GGA-PBEsol run on LiZr4In [Cmmm] finished: lowest optical-branch frequency at the BZ center (negative for an imaginary mode) = 96.15 cm^-1
HSE06+D3(BJ) run on platinum(IV) selenide (PtSe2) [R-3m] finished: calculated E_g^dir = 1.324 eV
GGA-PBEsol run on Ca2MgNi4Al3 [P-4m2], +1.6% uniaxial strain along [001], other dimensions held (remark: doubtful) finished: DOS near E_F (about ±0.2 eV) = 0.606 states/eV per atom
PBEsol+DMFT run on Ta4Ni [Fmmm] finished: largest screened d-shell local moment in the paramagnetic phase = 0.068 μB, largest instantaneous d-electron local moment = 1.055 μB, m*/m_band = 1.046